{"compound": "Fe2Mn3Pd4", "space_group": "C2/m", "method": "GGA-PBEsol", "remark": "not the ground state", "average DOS within approximately ±0.2 eV of the Fermi level [states/eV per atom]": 0.958, "degree of spin polarisation around EF [%]": -58.73, "maximum local spin moment [Bohr magnetons]": 3.657}
{"compound": "Sc2Zn", "space_group": "I4/mmm", "method": "vdW-DF3-opt2", "average DOS within approximately ±0.2 eV of the Fermi level [states/eV per atom]": 1.422, "mean magnitude of the group velocity on the Fermi surface [10⁵ m/s]": 1.820}
{"compound": "Ru2Co2Ni5", "space_group": "C2/m", "system": "constrained to the Fe2Co2Ni5 lattice", "method": "GGA-PBEsol", "average DOS within approximately ±0.2 eV of the Fermi level [states/eV per atom]": 1.384, "degree of spin polarisation around EF [%]": -7.62, "maximum local spin moment [Bohr magnetons]": 1.076}
{"compound": "Zr3O", "space_group": "P6322", "method": "TM", "average DOS within approximately ±0.2 eV of the Fermi level [states/eV per atom]": 0.688}
{"compound": "HgAg5Zn2", "space_group": "I4/mmm", "method": "DFT-LDA", "remark": "doubtful: the k-mesh, or the interpolation on it, may be too coarse", "average DOS within approximately ±0.2 eV of the Fermi level [states/eV per atom]": 0.288}
{"compound": "SrPtCuGa2", "space_group": "P4/nmm", "system": "+1.5% (001) biaxial strain", "method": "GGA-PBEsol", "remark": "doubtful", "average DOS within approximately ±0.2 eV of the Fermi level [states/eV per atom]": 0.499}
{"compound": "Hf2MoSe3Te3", "space_group": "P3m1", "method": "r²SCAN+rVV10", "average DOS within approximately ±0.2 eV of the Fermi level [states/eV per atom]": 0.284}
{"compound": "NbAgGe2", "space_group": "P4/nmm", "method": "BEEF-vdW", "average DOS within approximately ±0.2 eV of the Fermi level [states/eV per atom]": 0.364}
{"compound": "Ta3B4", "space_group": "Immm", "method": "GGA-PBEsol", "average DOS within approximately ±0.2 eV of the Fermi level [states/eV per atom]": 0.260}
{"compound": "ordered Ba0.5Sr0.5AuSBr", "space_group": "P4mm", "method": "rVV10", "average DOS within approximately ±0.2 eV of the Fermi level [states/eV per atom]": 0.444}
{"compound": "UAsS", "space_group": "I4/mmm", "method": "DFT-LDA", "average DOS within approximately ±0.2 eV of the Fermi level [states/eV per atom]": 1.763, "degree of spin polarisation around EF [%]": 71.56, "maximum local spin moment [Bohr magnetons]": 1.729, "measured": "UAsS (ZrSiS type, P4/nmm): ordered moment = 1.2 μB (for U)"}
{"compound": "Zr2TiBi", "space_group": "Cmcm", "system": "-1.5% uniaxial strain along [001]", "method": "GGA-PBEsol", "average DOS within approximately ±0.2 eV of the Fermi level [states/eV per atom]": 1.106, "elastic strain energy [meV per atom]": 0.995, "uniaxial tensile stress (negative in compression) [GPa]": -0.777}